Computed values

formula; space group; case; functional; remark; result
NbWS4; Pm; sheet, 1 layer; DFT-PBEsol; -; density of states within about 0.2 eV of the Fermi level 0.481 states/eV per atom
FePd; R-3m; (11-20) surface, 5.4 Å film; DFT-PBEsol; -; "density of states within about 0.2 eV of the Fermi level 0.869 states/eV per atom; spin polarisation near the Fermi level -74.44 %; largest spin moment on one atom 3.153 μB"
TiSi; Cmmm; -; PW91; -; density of states within about 0.2 eV of the Fermi level 0.593 states/eV per atom
2H-NbSe2; P63/mmc; 2D form, 1 monolayer; r²SCAN+D3(BJ); -; density of states within about 0.2 eV of the Fermi level 0.918 states/eV per atom
(11-20) TiZrCS surface; R3m; 10.0 Å slab; vdW-DF-cx; -; density of states within about 0.2 eV of the Fermi level 0.355 states/eV per atom
(1 1 0) PdHf2 surface; I4/mmm; 9.2 Å slab; DFT-r2SCAN; -; density of states within about 0.2 eV of the Fermi level 0.706 states/eV per atom
CrMnAs2; -; (010) film, about 12 Å thick (on the ordered crystal's own axes), with Fe for the outermost Cr; DFT-r2SCAN; -; "density of states within about 0.2 eV of the Fermi level 0.567 states/eV per atom; spin polarisation near the Fermi level -9.31 %; largest spin moment on one atom 2.659 μB"
SnInNi2; Fm-3m; -; DFT-PBE; -; "density of states within about 0.2 eV of the Fermi level 0.339 states/eV per atom; mean Fermi velocity 7.766 10⁵ m/s"
(1 0 0) TiHfGeSi3 surface; C2; 6.4 Å slab; DFT-PBE; -; density of states within about 0.2 eV of the Fermi level 0.568 states/eV per atom
CrAu4; I4/m; (110) surface, 4.6 Å film; DFT-PBE; -; "density of states within about 0.2 eV of the Fermi level 0.536 states/eV per atom; spin polarisation near the Fermi level 45.13 %; largest spin moment on one atom 3.394 μB"
PbCd; R-3m; -; DFT (LDA); -; density of states within about 0.2 eV of the Fermi level 0.424 states/eV per atom
L10 AuCu; P4/mmm; (110) surface, 8.1 Å film; DFT-PBE; -; density of states within about 0.2 eV of the Fermi level 0.317 states/eV per atom
Ag; -; film with its surfaces parallel to the (001) planes, about 8 Å thick, with palladium in place of the outermost silver; WC; doubtful; density of states within about 0.2 eV of the Fermi level 0.550 states/eV per atom
(10-11) MoNi6Si6 surface; P6/mmm; 7.4 Å slab; DFT-PBE; -; density of states within about 0.2 eV of the Fermi level 0.622 states/eV per atom
(0 1 0) Mo3W surface; Cmmm; 11.1 Å slab; DFT-r2SCAN; doubtful; density of states within about 0.2 eV of the Fermi level 0.632 states/eV per atom
InAgAu; R3m; -; DFT-r2SCAN; -; "density of states within about 0.2 eV of the Fermi level 0.301 states/eV per atom; mean Fermi velocity 10.39 10⁵ m/s"
(1 1 0) SrBa3 surface; Fm-3m; 10.3 Å slab; DFT-PBE; -; density of states within about 0.2 eV of the Fermi level 1.334 states/eV per atom
HfTa2Si6; C222; (001) surface, 6.6 Å film; DFT-PBEsol; -; density of states within about 0.2 eV of the Fermi level 0.896 states/eV per atom
(1 1 0) CoRhFe2 surface; Fm-3m; 8.2 Å slab; DFT-PBEsol; -; "density of states within about 0.2 eV of the Fermi level 0.769 states/eV per atom; spin polarisation near the Fermi level -51.98 %; largest spin moment on one atom 3.009 μB"
(0 0 1) ε-FeSi surface; -; 6.7 Å slab; rev-vdW-DF2; doubtful: the average over energy may be far from the value at the Fermi level itself, and can even change the other way; density of states within about 0.2 eV of the Fermi level 1.504 states/eV per atom
(1 0 0) Al4CuTi surface; P4/nmm; 6.1 Å slab; DFT (LDA); -; density of states within about 0.2 eV of the Fermi level 0.839 states/eV per atom
(0 1 0) Ni2Pd3PtSi3 surface; Amm2; 21.1 Å slab; WC; -; density of states within about 0.2 eV of the Fermi level 0.258 states/eV per atom
CuO; -; film with its surfaces parallel to the (101) planes, ≈8-Å-thick layer; PBE+U; -; density of states within about 0.2 eV of the Fermi level 0.659 states/eV per atom
Ta2CSe; Imm2; -; LDA+SOC; -; "density of states within about 0.2 eV of the Fermi level 0.176 states/eV per atom; mean Fermi velocity 3.203 10⁵ m/s"
rutile RuO2; -; -; optB88-vdW; -; density of states within about 0.2 eV of the Fermi level 0.589 states/eV per atom
CaF2-type CoSi2; -; -; DFT-PBE; -; "density of states within about 0.2 eV of the Fermi level 0.338 states/eV per atom; mean Fermi velocity 7.593 10⁵ m/s"
(1 0 1) TlCu2Te2 surface; I4/mmm; 11.7 Å slab; DFT (LDA); -; density of states within about 0.2 eV of the Fermi level 0.439 states/eV per atom
(1 0 0) VTaN2 surface; Imm2; 4.3 Å slab; DFT-PBEsol; -; density of states within about 0.2 eV of the Fermi level 1.074 states/eV per atom
(1 1 0) CoFeO2 surface; P4/mmm; 6.3 Å slab; revPBE; not the ground state; "density of states within about 0.2 eV of the Fermi level 0.908 states/eV per atom; spin polarisation near the Fermi level -90.27 %; largest spin moment on one atom 3.740 μB"
(11-20) SnPdNiAu surface; P3m1; 8.0 Å slab; DFT-PBEsol; -; density of states within about 0.2 eV of the Fermi level 0.566 states/eV per atom
(1 0 0) AuCoAs2S2 surface; P21; 17.6 Å slab; DFT-PBEsol; -; density of states within about 0.2 eV of the Fermi level 0.532 states/eV per atom
(0 1 0) PdTiSi2 surface; P21/m; 5.3 Å slab; DFT-PBEsol; -; density of states within about 0.2 eV of the Fermi level 0.642 states/eV per atom